{"compound": "tetragonal intermetallic CrIr", "space_group": "P4/mmm", "method": "TASK", "remark": "doubtful: the cells may be in different spin or electronic states, so their differences needn't come from the stated change", "density of states within about 0.2 eV of the Fermi level [states/eV per atom]": 0.771}